First-principles data

At the r2SCAN level, LuSc2S4 [No. 12] shows an energy of formation of -2.28 eV/atom.
According to r2SCAN, Co2Pt8ZnCd [No. 139] has a lattice constant a of 3.909 Å, a lattice constant c of 23.13 Å, a density of 17.45 g/cm³, a mean distance to the nearest neighbour of 2.695 Å, a shortest distance from Zn to its first shell of neighbours of 2.764 Å and a longest distance from Zn to its first shell of neighbours of 2.774 Å.
According to PET-OMAD-S+D3(BJ) (machine-learned potential), In3GaP3As [Pm] (-1.5% biaxial strain in the (001) plane) has a lowest optical phonon at the zone centre (negative if imaginary) of 48.28 cm⁻¹.
According to r2SCAN, HgCd3SeTe3 [R3m] (remark: doubtful: the gap is so narrow that the bands may be crossed or inverted) has a calculated smallest direct gap of 0.137 eV.
At the PBEsol level, hexagonal palladium monotelluride (uniaxial strain ∥ [1-100]: -1.2%) shows a density of states within about 0.2 eV of the Fermi level of 0.505 states/eV per atom, a mean Fermi velocity of 5.882 10⁵ m/s, an energy relative to the unstrained cell of 0.630 meV/atom and a uniaxial stress, positive in tension of -0.781 GPa.
At the r2SCAN level, Ge5Si2C [No. 156] (uniaxial strain ∥ [11-20]: +1.5%) shows a lowest optical phonon at the zone centre (negative if imaginary) of 62.81 cm⁻¹.
According to SOGGA, HgZn3S2Se2 [No. 6] has a hole mass (harmonic mean over directions) of 0.243 m_e, a shear modulus (Hill average) of 25.03 GPa, a Young's modulus (Hill average) of 66.93 GPa, a Poisson's ratio (Hill average) of 0.337 and a longitudinal speed of sound in a polycrystal of 4.178 km/s.
At the rev-vdW-DF2 level, Cs2KAuF6 [Fm-3m] (remark: doubtful: a missing or small moment may come from starting with too little spin, or none) shows a calculated band gap of 0.00 eV.